Calculated properties

[r2SCAN+D3(BJ)] Bi4Se3SCl4 (Pm): ΔH_f = -0.8 eV/atom
[DFT-r2SCAN] MgLa2Y (P4mm): ΔH_f = 0.0 eV/atom
[DFT (LDA)] Rh2In2Sn (P4/mbm) (remark: doubtful: it includes the strain energy of another functional's geometry): ΔH_f = -0.3 eV/atom
[DFT-r2SCAN] RhBiS2 (R-3m): ΔH_f = -0.5 eV/atom
[DFT-PBEsol] SnGeTe2S2 (C2): ΔH_f = -0.2 eV/atom
[BEEF-vdW] Pd7AuAl8 (Cm): ΔH_f = -0.6 eV/atom
[DFT-r2SCAN] Co3In2O8 (C2/m): ΔH_f = -1.5 eV/atom
[MACE-MPA-0+D3(BJ) (machine-learned potential)] NaAlP2Se6 (C2): ΔH_f = -0.5 eV/atom
[DFT-r2SCAN] Bi2Se3 (P21/m): ΔH_f = -0.4 eV/atom; vs expt.: Bi2Se3 (R-3m): formation enthalpy -140.2 kJ/mol
[DFT-HSE06] RhPt (R-3m) (remark: doubtful: it includes the strain energy of another functional's geometry): ΔH_f = 0.0 eV/atom
[DFT-PBEsol] Pd3Cu2Au3 (Amm2): ΔH_f = -0.1 eV/atom
[PET-OMAD-S (machine-learned potential)] HfZr5Al2N2 (Amm2): ΔH_f = -1.1 eV/atom
[r2SCAN+D3(BJ)] AgZnGaS3 (Cm) (remark: doubtful: it includes the strain energy of another functional's geometry): ΔH_f = -0.8 eV/atom
[PET-OMAD-S (machine-learned potential)] Zr4TiZn5 (P4/mmm): ΔH_f = -0.3 eV/atom
[DFT-HSE06] SrMgAg2Zn2 (P-3m1) (remark: doubtful: it includes the strain energy of another functional's geometry): ΔH_f = -0.2 eV/atom
[DFT (LDA)] LaIrSbO (P4/nmm) (remark: doubtful: it includes the strain energy of another functional's geometry): ΔH_f = -1.9 eV/atom
[MS-PBEl] L12 TiAl3 (Pm-3m) (remark: doubtful: it includes the strain energy of another functional's geometry): ΔH_f = -0.4 eV/atom; vs expt.: TiAl3 (I4/mmm): formation enthalpy -35 kcal/mol (298 K)
[rVV10] MgMn2Cl6 (C2/m) (remark: not the ground state): ΔH_f = -1.5 eV/atom
[MACE-MPA-0 (machine-learned potential)] Mo2WPt6Cu2Ni (Amm2): ΔH_f = -0.3 eV/atom
[DFT-r2SCAN] CaCu2O3 (Pmmn): ΔH_f = -1.6 eV/atom
[SOGGA] Cu2O (Cmcm) (remark: doubtful: it includes the strain energy of another functional's geometry): ΔH_f = -0.2 eV/atom; vs expt.: Cu2O (cubic, Pn-3m): formation enthalpy -168.6 kJ/mol, or -0.5825 eV/atom
[MS0] Ti4Co3IrGe4 (Pm) (remark: doubtful: it includes the strain energy of another functional's geometry): ΔH_f = -0.7 eV/atom
[PET-OMAD-S (machine-learned potential)] Ir4Bi4TeS3 (R3): ΔH_f = -0.2 eV/atom
[r2SCAN+rVV10] Cd2SSe (Pmmn) (remark: doubtful: it includes the strain energy of another functional's geometry): ΔH_f = -0.7 eV/atom
[PET-MAD-S 1.6 (machine-learned potential)] Rb4In4PoTe3 (Cm): ΔH_f = -0.8 eV/atom
[DFT-PBEsol] CsRbBr2F2 (I4mm): ΔH_f = -1.9 eV/atom
[DFT-r2SCAN] IrIn2O6 (Pnnm): ΔH_f = -1.2 eV/atom
[DFT-PBEsol] Ti3CuZn2 (P4/mmm): ΔH_f = -0.2 eV/atom
[HSE06+D3(BJ)] VSnS4 (C2/m), sheet, 1 layer (remark: doubtful: it includes the strain energy of another functional's geometry): ΔH_f = -0.6 eV/atom
[DFT-HSE06] Co2Pt2Ni5 (C2/m) (remark: doubtful: it includes the strain energy of another functional's geometry): ΔH_f = -0.2 eV/atom
[DFT (LDA)] Sc2TaNbGe2 (P-4m2) (remark: doubtful: it includes the strain energy of another functional's geometry): ΔH_f = -0.7 eV/atom
[DFT-HSE06] Sc2Zr2N3 (C2/m) (remark: doubtful: it includes the strain energy of another functional's geometry): ΔH_f = -1.7 eV/atom